Simulation summary

At the r²SCAN level, an O atom (neighbours In at 2.06 Å (which has 5 O), In at 2.09 Å (5 O), In at 2.13 Å (6 O); 2.43 Å from the defect) at an O vacancy (charge +1; the missing O was bonded to 4 In; nearest metals In at 1.9 Å, In at 2.2 Å, In at 2.3 Å, In at 2.6 Å and In at 3.6 Å) in In2O3 (amorphous) (remark: a learned potential made the glass; it may ionize in a larger cell; this form is never the stable one in HSE06) shows a s-channel spin population in the atom's projector augmented-wave sphere of 0.004 electrons and a p component of the local spin magnetization in the PAW sphere of 0.027 electrons.
At the HSE06-D3(BJ)//r2SCAN+rVV10 with a ωB97M-V cluster correction level, the etch step (*Si)2(*SiBr)SiBr + HF(g) → (*Si)2(*SiBr)SiF + HBr(g) (HF replacing Br) on Si(100)-(2×1), with one Br on each dimer atom (1.18 nm² cell) (remark: not checked against measurements) shows a reactant adsorption energy (negative if bound) of -0.14 eV, a ΔE_rxn with reactants and products at infinite separation of -0.06 eV, a relative energy of the adsorbed product state (separated reactants = 0) of -0.28 eV and an E_des of the gaseous product of 0.23 eV.
At the B2GP-PLYP-D3(BJ)//ωB97X-D3(BJ) level, gaseous CH2SiMe3 (name: trimethylsilylmethyl radical) shows an electron affinity (adiabatic) of 0.79 eV.
According to r2SCAN on r2SCAN+rVV10 geometries, Y-doped 180° (100) domain wall (Y on the Zr site) in the polar orthorhombic Pca2_1 phase of ZrO2 (with the tetragonal pattern reversed and the polar layers in register, charge -1, defect at (0, 0, 0) of the non-polar parent's cell, one defect per 51 Å² of wall, wall moving with oxygen crossing the cation plane) (remark: not checked against measurements; uncorrected for its images' field, which can attract the wall) has a barrier to the wall stepping through the defect in the more favorable direction of 0.033 eV, an energy barrier for the domain wall to step through the defect in the harder direction of 0.170 eV, a ΔE_barrier for the DW to pass the defect, overall, easier direction of 0.192 eV and a highest overall energy barrier for domain-wall motion past the defect in the harder direction of 0.204 eV.
At the HSE06 on r2SCAN geometries level, an In atom (bonded to 6 O at 2.08 to 2.35 Å) in a-In-Ga-O (cation ratio In:Ga = 1:1) (defect-free, melt-quenched sample 4) (remark: such values missed their lab check, which had only other elements; a learned potential made the glass; the sign means little, as η is near 1) shows a ¹¹⁵In C_Q of -171 MHz.
According to ωB97M-V//ωB97X-D3(BJ), the gas-phase dissociation AsH(NMe2)⁻ → AsH + NMe2⁻ (remark: not checked against measurements) has a dissociation energy D_0 of 2.80 eV.
At the transition-state theory with Eckart tunneling on PW6B95-D3(BJ)//ωB97X-D3(BJ) level, the gas-phase ligand exchange Cu(dmap)2 + SiH2Cl2 → Cu(dmap)Cl + SiH2ClOCH(CH2N(CH3)2)(CH3) (dmap: 1-dimethylamino-2-propoxide) (remark: not checked against measurements; overstated, as the saddle lies below the reactants) shows a log10 k_HPL at 100 °C (k in cm³/molecule/s) of -9.8, a log10 k_HPL at 200 °C (k in cm³/molecule/s) of -10.8, a log10 k_HPL at 300 °C (k in cm³/molecule/s) of -11.7 and a log10 k_HPL at 400 °C (k in cm³/molecule/s) of -12.3.
According to HSE06 ΔSCF on r2SCAN geometries, the Va_C-N_C complex in cubic diamond (C) (charge +1, atom: C with 1 N at 1.48 Å and 3 C at 1.53 to 1.55 Å, 1.5 Å from the defect) (remark: such values missed their lab check) has a C 1s core-level binding energy shift from the defect-free crystal of 1.34 eV.
According to PBE0-D3(BJ)//ωB97X-D3(BJ), the gas-phase dissociative ionization e⁻ + RuCpCl(CO)2 → RuCpCl(CO)⁺ + CO + 2 e⁻ (remark: not checked against measurements) has a minimum energy thermochemically required for the reaction at 0 K of 9.53 eV.
At the HSE06 level, Mn-for-Zr substitution in a freestanding 1T-phase ZrS2 monolayer (remark: such sites, shapes and spins missed their lab check) shows a total spin magnetization for charge state +2 of 3 μ_B, a shortest Mn–S interatomic distance at charge +2 of 2.35 angstrom, a Bader (QTAIM) charge of the Mn atom, q = +2 of 1.33 e, a total spin magnetization for charge state +1 of 4 μ_B, a shortest Mn–S interatomic distance at charge +1 of 2.37 angstrom and a Bader (QTAIM) charge of the Mn atom, q = +1 of 1.32 e.
According to PBEsol, the coincidence interface of Cu(001) with TiN(001) (periodic interface cell with 13:9 surface cells, 33.7° between the lattices, TiN strain 1.5% × 1.5%) (remark: not checked against measurements; an idealized interface) has a work of cleavage in Cu, interfacial layer retained at the interface of 3.00 J m-2.
According to r2SCAN+rVV10//rev-vdW-DF2, an adlayer of CH3C on Si-terminated C54-TiSi2(111) (1.36 nm² cell) (remark: not checked against measurements) has an E_form per adsorbate (mean, 0.7 nm⁻², reference states CH4(g), H2(g)) of 2.11 eV, an E_form per adsorbate (mean, 2.9 nm⁻², reference states CH4(g), H2(g)) of 2.06 eV, an E_form per adsorbate (mean, 4.4 nm⁻², reference states CH4(g), H2(g)) of 2.03 eV and an E_form per adsorbate (mean, 8.8 nm⁻², reference states CH4(g), H2(g)) of 2.27 eV.
According to HSE06 on r2SCAN geometries, an O atom (bonded to 3 In; to 4 In without the defect; 3.70 Å from the defect) at an O vacancy (charge 0; the missing O was bonded to 1 In and 2 Ga; nearest metals In at 1.7 Å, Ga at 1.8 Å, Ga at 2.5 Å, Ga at 3.3 Å and In at 3.4 Å) in amorphous In-Ga oxide (In:Ga = 2:1) (remark: such values missed their lab check; a learned potential made the glass; includes a lasting rearrangement of the glass) has an oxygen-17 quadrupolar coupling C_Q of 4.87 MHz.
At the r2SCAN on HSE06 geometries level, C_O in α-quartz SiO2 (charge -1, spin 1/2, about C1 symmetry, nucleus: O with 2 Si at 1.60 to 1.65 Å, 2.81 Å from the atom with the most spin) (remark: in a test radical the isotropic part was over 25% off the all-electron value) shows an isotropic part of the ¹⁷O hyperfine tensor of -9.31 MHz and an anisotropic ¹⁷O hyperfine coupling constant b (A∥ = a + 2b) of -5.37 MHz.
At the scalar-relativistic Hartree-Fock level, a single gas-phase pair of neutral Nb and Ir atoms (most stable electronic state found, E = 0 for the dissociated atoms) (remark: not checked against measurements) shows an energy relative to the separated atoms at R = 0.8 Å of 656.8 eV, an energy relative to the separated atoms at R = 0.9 Å of 390.1 eV and an energy relative to the separated atoms at R = 1 Å of 234.2 eV.
According to harmonic transition-state theory on optB88-vdW//rev-vdW-DF2, CoCl* → Co* + Cl* on Si-terminated CoSi2(111) (remark: the same calculation in rev-vdW-DF2 missed its lab check on barriers) has a log10(kf/s⁻¹) at 200 °C of 7.8, a log10(kf/s⁻¹) at 300 °C of 8.6, a log10(kf/s⁻¹) at 400 °C of 9.3 and a log10 kb (s⁻¹ per site, unit coverages) at 300 °C of 9.0.
At the r2SCAN+rVV10 on rev-vdW-DF2 geometries level, an ordered monolayer of the thiol C18H38S (R-SH → RS* + H*, R = octadecyl, H* on a surface anion) on bare wurtzite ZnO(10-10) (3.98 molecules/nm², 2 per cell) (remark: this kind of calculation missed its lab check; such changes were mostly too negative) shows a work function change upon coating (vacuum level shift, no band bending) of -0.69 eV.
At the r²SCAN level, the Σ33 [1-10](554) symmetrical tilt grain boundary in body-centered cubic tantalum (remark: not checked against measurements) shows an ideal work of separation referenced to relaxed pristine surfaces of 4.38 J m-2 and a bulk cleavage energy on the grain boundary planes of 5.89 J m-2.
At the rev-vdW-DF2 level, C2H6(a) → C2H5(a) + H(a) on IrAl(110)-Al/Ir (remark: this method missed its lab check) shows an activation barrier relative to the adsorbed reactant of 0.59 eV and an ETS − E(gas-phase reactant) of 0.37 eV.
At the r²SCAN level, interstitial H (charge 0; as H on metal; nearest metals Zn at 1.6 Å, Zn at 1.7 Å, Zn at 1.9 Å, Zn at 3.2 Å and Zn at 3.2 Å) in amorphous 2:1:3 indium-gallium-zinc oxide (remark: not checked against measurements; a learned potential made the glass; the structure isn't a minimum in HSE06; this form is never the stable one in HSE06) shows a root-mean-square width of the entire electron spin resonance spectrum arising from indium, gallium and hydrogen hyperfine interactions of 12.2 mT, a second-moment width √M2 of the full In, Ga and H ESR hyperfine envelope omitting the nucleus with the largest share of M2 of 9.1 mT and a spin participation ratio (as a fraction of a cell of about 160 atoms) of 0.074.
According to r²SCAN, fluorine incorporated in place of oxygen in an amorphous InGaZnO4 network quenched at 270 kelvin per picosecond (O site originally coordinated by Ga (1.82 Å) and two In (2.13 and 2.18 Å)) (remark: a learned potential made the glass; not checked against measurements; one site in one model; in a larger cell the conduction band may take its electrons) has an E_CBM - E(+1/-1) of -0.72 eV.
According to ωB97X-D3(BJ), gaseous SeI⁺ (triplet, cation of: selenium monoiodide) has a zero-point energy of 0.021 eV and a vibrational frequency (harmonic) of 347 cm⁻¹.
At the r2SCAN ΔSCF on r2SCAN+rVV10 geometries level, a C atom (in C3H9Si; bonded to 3 H and Si; one of 3 alike) of the adsorbed product of the step O-H* + SiMe3(NMe2) → O-SiMe3* + HNMe2 on surface-hydroxylated m-HfO2(-111) (2.3 OH_t and 2.3 OH_br per nm²) (coverage = 0.76/nm2) (remark: its lab check passed, but had no case like this; the product may have lower forms) shows an EB(C 1s) (adsorbate-free surface E_vac = 0, calibrated to one experimental line) of 289.30 eV.
At the ωB97M-V//ωB97X-D3(BJ) level, CrCl⁺ → Cr⁺ + Cl in the gas phase (remark: not checked against measurements) shows a dissociation energy D_0 of 2.49 eV.
At the r2SCAN+rVV10 level, one Ti atom on a free-standing octahedral (1T) PtS2 monolayer missing one S atom from the upper face and a nearest S atom from the lower face (remark: not checked against measurements; may not be converged; the empty opening is metastable; a trap on the path costs more to leave) shows a through-sheet diffusion barrier from where the atom lands of 0.34 eV.
According to PBEsol + a Boltzmann size-effect model, ZrAu3 [Pmmn] (averaged over orientations, single crystal with fully diffuse surfaces, with the a axis shorter than b) (remark: not checked against measurements; its bulk resistivity comes from a calculation that missed its lab check) has a line resistivity at 295 K (5 nm CD, aspect ratio 1) of 60.1 μΩ-cm, a line resistivity at 295 K (10 nm CD, aspect ratio 1) of 43.7 μΩ-cm, a line resistivity at 295 K (20 nm CD, aspect ratio 1) of 35.7 μΩ-cm and a line resistivity at 295 K (50 nm CD, aspect ratio 1) of 31.1 μΩ-cm.
According to a collision-limit estimate on CCSD(T)//PBE0-D3(BJ), the gas-phase reaction Zn(NMe2)(OH) → Zn(OH) + NMe2 (remark: not checked against measurements) has a log10(k∞,max/s⁻¹) at 200 °C of -14.6, a log10(k∞,max/s⁻¹) at 300 °C of -8.8 and a log10(k∞,max/s⁻¹) at 400 °C of -4.8.
According to CCSD(T)//ωB97X-D3(BJ), gas-phase Br⁺ formation via e⁻ + PbBr → Pb + Br⁺ + 2e⁻ (remark: not checked against measurements; an atom's spin-orbit lowering may be too small) has a minimum energy thermochemically required for the reaction at 0 K of 14.44 eV.
At the transition-state theory on r2SCAN+rVV10 level, the reaction Hf(MeCp)2Me(OMe) → C14H19HfO* + H* (by C-H scission; Hf(MeCp)2Me(OMe) = methoxo(methyl)bis(methylcyclopentadienyl)hafnium) at a full inhibitor layer of ethanol (bound by EtOH → C2H5O* + ½ H2; 6.7 per nm²), less one molecule per cell, on bare W(110) (1.48 nm² cell, gas at 10 Pa) (remark: not checked against measurements; a product has no bond to the surface, and might desorb; assumes that the H is carried off; the reference layer relaxed to a lower form; with estimated vibrations) shows a common logarithm of the net per-site reaction rate in s⁻¹ at 150 °C, competition from other reactions ignored of -18.1, a common logarithm of the net per-site reaction rate in s⁻¹ at 250 °C, competition from other reactions ignored of -15.5 and a common logarithm of the net per-site reaction rate in s⁻¹ at 350 °C, competition from other reactions ignored of -13.7.
At the transition-state theory on rev-vdW-DF2//r2SCAN+rVV10 level, the reaction Mo(CO)6 → Mo(CO)5* + CO on amorphous Ta2O5 with 4.7 OH per nm² (1.27 nm² cell, gas at 10 Pa) (remark: this method missed its lab check on sticking probabilities; one patch of a glass that a learned potential made; the slab has a lower form) shows an Arrhenius activation energy at 250 °C, relative to the adsorbed state of 1.25 eV, a log10 of the rate constant from the adsorbed state in s⁻¹ at 250 °C of 1.0, a log10(k_rev/s⁻¹) at 250 °C of 7.3 and a log10 of the reactive sticking coefficient at 250 °C of -11.5.
At the ωB97X-D3(BJ) level, gaseous GeMe2(SiH3) (name: dimethyl(silyl)germanium) shows a Ge partial atomic charge (Hirshfeld) of 0.19 e, a Hirshfeld partial charge on each Me ligand of -0.07 e, a total charge of the silyl moiety in the Hirshfeld scheme of -0.04 e, a net Hirshfeld spin population at the Ge site of 0.72, a sum of Hirshfeld atomic spin populations within each CH3 ligand of 0.07 and a Hirshfeld spin population on the SiH₃ ligand of 0.13.
At the RPBE level, Pt_Ta in WC-type TaN (remark: not checked against measurements) shows a lowest principal elastic dipole moment (positive sign: defect expands the lattice) of 1.1 eV, a middle principal value of the elastic dipole tensor Pij (positive = expands the crystal) of 6.6 eV and a P1 (elastic dipole principal values ordered P1 ≥ P2 ≥ P3, positive for dilatation of the crystal) of 6.6 eV.